| Formula | Case | Method | Remark | Result |
|---|---|---|---|---|
| non-crystalline In–Ga–Zn oxide with [In]:[Ga]:[Zn] = 5:1:3 | O atom (bonded to 1 In, 1 Ga and 1 Zn at 1.84 to 2.33 Å), defect-free, quenched sample 5 | r2SCAN | such values missed their lab check; a learned potential made the glass | ¹⁷O C_Q 3.88 MHz; EFG asymmetry parameter η 0.28 |
| low-density a-InGaZnO₄ (ρ = 4.75 g/cm³) | O atom (bonded to 2 In, 1 Ga and 1 Zn; to 1 In, 1 Ga and 1 Zn without the defect; 3.23 Å from the defect) at an O vacancy (charge 0; the missing O was bonded to 2 In and 1 Ga; nearest metals Ga at 1.4 Å, In at 2.0 Å, In at 2.0 Å, Ga at 3.1 Å and Zn at 3.1 Å) | r2SCAN | such values missed their lab check; a learned potential made the glass | ¹⁷O C_Q 3.65 MHz; EFG asymmetry parameter η 0.68 |
| amorphous Ga-Zn oxide (Ga:Zn = 1:2) | O atom (bonded to 4 Zn; 3.96 Å from the defect) at interstitial H (charge +1; as a hydroxyl; nearest metals Ga at 2.4 Å, Zn at 2.5 Å, Zn at 2.6 Å, Zn at 2.8 Å and Ga at 2.9 Å) | r2SCAN | such values missed their lab check; a learned potential made the glass; includes a lasting rearrangement of the glass; the sign means little, as η is near 1 | ¹⁷O C_Q -1.45 MHz; EFG asymmetry parameter η 0.93 |
| amorphous In-Ga-Zn oxide (In:Ga:Zn = 1:4:1) | O atom (bonded to 2 Ga and 2 Zn; to 3 Ga without the defect; 1.74 Å from the defect) at an O vacancy (charge +2; the missing O was bonded to 1 In, 1 Ga and 1 Zn; nearest metals Ga at 2.0 Å, Zn at 2.3 Å, In at 2.8 Å, Ga at 3.1 Å and Zn at 3.1 Å) | LAK on r2SCAN geometries | such values missed their lab check; a learned potential made the glass; includes a lasting rearrangement of the glass; the sign means little, as η is near 1 | ¹⁷O C_Q 2.76 MHz |
| amorphous In2O3 | O atom (bonded to 4 In at 2.11 to 2.23 Å), defect-free, quenched sample 6 | r2SCAN | such values missed their lab check; a learned potential made the glass | ¹⁷O C_Q 2.29 MHz; EFG asymmetry parameter η 0.08 |
| amorphous In-Zn-O with In:Zn = 1:2 | O atom (bonded to 2 In and 2 Zn at 1.96 to 2.20 Å), defect-free, quenched sample 3 | r2SCAN | such values missed their lab check; a learned potential made the glass | ¹⁷O C_Q 2.55 MHz; EFG asymmetry parameter η 0.69 |
| amorphous In-Ga-O with In:Ga = 1:2 | O atom (bonded to 3 In and 1 Ga; 3.14 Å from the defect) at an O vacancy holding two H (charge +2; as one H on metal and a hydroxyl; the missing O was bonded to 2 Ga; nearest metals Ga at 1.8 Å, Ga at 2.0 Å, Ga at 2.7 Å, In at 3.3 Å and In at 3.5 Å) | r2SCAN | such values missed their lab check; a learned potential made the glass | ¹⁷O C_Q 1.39 MHz; EFG asymmetry parameter η 0.88 |
| amorphous In-Ga-O with In:Ga = 1:1 | O atom (bonded to 2 In and 1 Ga; 3.17 Å from the defect) at an O vacancy holding one H (charge -1; as H on metal; the missing O was bonded to 2 In and 2 Ga; nearest metals Ga at 2.3 Å, In at 2.3 Å, Ga at 2.5 Å, In at 2.7 Å and Ga at 2.8 Å) | LAK on r2SCAN geometries | such values missed their lab check; a learned potential made the glass; it may ionize in a larger cell; metals trap two of the electrons, and in HSE06 such forms are almost never as stable as charge +1 | ¹⁷O C_Q 4.40 MHz |